Simulation summary

r2SCAN molecular dynamics gives the recoil ejection of Al from the surface of initially clean Al(111) with 7.3 O atoms added per nm² (Al kicked along the outward surface normal with 7.078 eV, bonded by 8 Al-Al and 2 Al-O bonds, 0.70 Å beneath the topmost atom, 0.83 nm² supercell, T = 0 K, single trajectory) a rise of the Al (at 64.46 fs) of 3.55 Å, a rise of the Al (at 81.3 fs) of 4.07 Å, a rise of the Al (at 102.3 fs) of 4.56 Å and a rise of the Al (at 126.3 fs) of 5.04 Å.